DFT results

Q: What does PBEsol give for a free-standing 2D crystal of Bi5SbS3Te6 (remark: doubtful)?
A: The E_vac − E_VBM is 5.1 eV.

Task: estimate the LDA result for the (001) surface of CrSbS3 (Pnma) (12.5 Å film).
Answer: E_vac − E_VBM 4.9 eV

Task: estimate the LDA result for the In2AlPAs2 (100) surface (I-4m2) (6.2 Å slab).
Answer: E_vac − E_VBM 5.2 eV

Q: What does r2SCAN give for the CsVSe2 (001) surface (C2/c) (5.3 Å slab)?
A: The E_vac − E_VBM is 4.5 eV.